First-principles data

formula & symmetry & theory & S-wave velocity of the polycrystalline material [km s⁻¹] & Debye characteristic temperature from elastic data [K] \\
\hline
Sr2Mg2SiGe & Ima2 & PET-OMAD-S (machine-learned potential) & 2.999 & 335.6 \\
orthorhombic PtPdRhZr & Pmmm, #47 & DFT (PBEsol) & 2.878 & 383.9 \\